Calculations on ZnNi2In [P6_3/mmc] with DFT (r2SCAN) yield a density of states within about 0.2 eV of the Fermi level of 0.548 states/eV per atom.
With AM05, we obtain for MgNi2Al [Fm-3m] a density of states within about 0.2 eV of the Fermi level of 0.584 states/eV per atom and a mean Fermi velocity of 5.644 10⁵ m/s.
With hybrid DFT (HSE06), we obtain for Nb6RhNi [Pm-3] a density of states within about 0.2 eV of the Fermi level of 0.571 states/eV per atom, a shear modulus (Hill average) of 88.20 GPa, a Young's modulus (Hill average) of 232.0 GPa, an elastic constant C11 of 381.6 GPa, an elastic constant C12 of 123.0 GPa and an elastic constant C44 of 67.97 GPa.
Calculations on MoSi2-type Cr2Al (uniaxial [100] strain of +1%) with DFT (PBEsol) yield a density of states within about 0.2 eV of the Fermi level of 0.858 states/eV per atom, a mean Fermi velocity of 2.697 10⁵ m/s, an energy relative to the unstrained cell of 1.103 meV/atom and a uniaxial stress, positive in tension of 2.849 GPa.
With hybrid DFT (HSE06), we obtain for Pd4Au3Al [I4/mmm] (lattice fixed to that of Pd4Zn3Al) a density of states within about 0.2 eV of the Fermi level of 0.180 states/eV per atom.
With optB88-vdW, we obtain for Al3BN2Sb2 [Cm] a density of states within about 0.2 eV of the Fermi level of 0.233 states/eV per atom.
Calculations on AuCu3Hg4 [P4/mmm] (lattice fixed to that of AuCu3Zn4) with DFT (r2SCAN) yield a density of states within about 0.2 eV of the Fermi level of 0.216 states/eV per atom.
Calculations on LaScPt2Zn [I-4m2] (lattice fixed to that of SrScPt2Zn) with DFT (LDA) yield a density of states within about 0.2 eV of the Fermi level of 0.764 states/eV per atom.